Simulation summary

gaseous SeMe(NiPr2), name: (diisopropylamido)(methyl)selenium by PBE0-D3(BJ)//ωB97X-D3(BJ) (remark: not checked against measurements) -> vertical ionization energy 7.63 eV, EA_ad (anion is a loosely bound fragment complex) 0.21 eV, negative-ion vertical detachment energy (ion made up of loosely held fragments) 2.06 eV